{"compound": "amorphous In-Zn-O with In:Zn = 5:1", "system": "In atom (with a share of the trapped electrons; neighbours O at 2.10, 2.15, 2.19, 2.33 and 2.60 Å; nearest metal In at 3.10 Å; 1.85 Å from the defect) at an O vacancy (charge 0; the missing O was bonded to 3 In; nearest metals In at 1.7 Å, In at 1.8 Å, In at 2.1 Å, In at 3.5 Å and In at 3.8 Å)", "method": "r2SCAN", "remark": "such values missed their lab check, which had only other elements; a learned potential made the glass; it may ionize in a larger cell", "¹¹⁵In C_Q [MHz]": 226, "η (EFG)": 0.37}
{"compound": "amorphous In-Ga oxide (In:Ga = 2:1)", "system": "In atom (bonded to 5 O; to 6 O without the defect; 3.92 Å from the defect) at an O vacancy holding two H (charge +2; as one H on metal and a hydroxyl; the missing O was bonded to 1 In and 2 Ga; nearest metals Ga at 1.8 Å, Ga at 2.0 Å, In at 2.6 Å, In at 3.3 Å and In at 3.3 Å)", "method": "HSE06 on r2SCAN geometries", "remark": "such values missed their lab check, which had only other elements; a learned potential made the glass; includes a lasting rearrangement of the glass; the sign means little, as η is near 1", "¹¹⁵In C_Q [MHz]": 100}